First-principles data

rhombohedral HoCsSe₂ (space group R3̄m, rhombohedral) by r2SCAN+SOC → calculated band gap 0.8 eV
rhombohedral Sc₂SeTe₂ (space group R3̄m, rhombohedral), +1.6% biaxial strain in the (0001) plane by sX-LDA → calculated band gap 0.7 eV
NbW3Co8 (space group P-4m2) by HSE12 → calculated band gap 0.0 eV
LiCu2SbSe4 (space group I-42m) by SCAN+rVV10 → calculated band gap 0.0 eV
akimotoite (MgSiO3) (space group R-3), -3% uniaxial strain along [1-100] by AK13 → calculated band gap 8.2 eV; vs lab value: unstrained MgSiO3 (enstatite, Pbca): band gap = 8.8 eV (300 K, normal-incidence specular reflectance)
C10H9BrClNO2 (space group P21), at 2 GPa by HSE06+D3 → calculated band gap 4.9 eV
rhombohedral Hf₄Nb₃C₆ (space group R3̄m, rhombohedral), on the lattice of Al4Nb3C6 by DFT (PBEsol) → calculated band gap 0.0 eV
tetragonal Rb₂MgH₄ (space group I4/mmm, tetragonal), on the lattice of Cs2MgH4 by AM05 → calculated band gap 3.0 eV